| compound | symmetry | theory | remark | result |
|---|---|---|---|---|
| NaSH·H2O | Cc | r2SCAN | - | largest coupling of a longitudinal thickness vibration 14.0 %; largest longitudinal piezoelectric stress coefficient 0.44 C/m²; largest transverse coefficient e31,f of a clamped film 0.42 C/m²; largest harvesting figure e31,f²/ε 4.3 GPa; largest coupling of a shear thickness vibration 16.3 % |
| AlCs2H5 | P4/mmm | r2SCAN | without LO-TO splitting | highest zone-center phonon frequency 1510 cm-1 |
| Hf2O6Po | P-31m | r2SCAN | without LO-TO splitting | highest zone-center phonon frequency 684 cm-1 |
| P2SeZn4 | P42/nmc | r2SCAN | - | mean electron effective mass 0.30 m_e |